According to r2SCAN, antimony replacing tellurium (site 2 of 4) in Zn$_5$HgTe$_6$ (space group R3, #146) (1 in every 12 substituted) (remark: doubtful) has a computed maximum bandgap in the neighbourhood of the Fermi energy of 1.113 eV. According to PBEsol, vanadium replacing chromium in ZnAgCr$_4$S$_8$ (space group F$\bar{4}$3m, #216) (x_V = 25%) has a DOS within ~0.4 eV of E$_F$ of 0.413 states/eV per atom, a spin polarization ratio near the Fermi energy of 88.33 %, a total spin moment per cell of 9.988 μ_B and a largest atomic spin magnetic moment of 2.686 μ_B. At the HSE06 level, Pd$_4$Si (space group Fdd2, #43) (remark: doubtful: it relaxed to a cell whose proportions differ from the given one's by over 8%) shows a DOS within ~0.4 eV of E$_F$ of 0.323 states/eV per atom. At the r2SCAN level, a free-standing 2D crystal of MnGeTe$_3$ (space group R$\bar{3}$, #148) (1L nanosheet) shows a DOS within ~0.2 eV of E$_F$ of 0.506 states/eV per atom, a spin polarization ratio near the Fermi energy of 99.67 % and a largest atomic spin magnetic moment of 4.233 μ_B.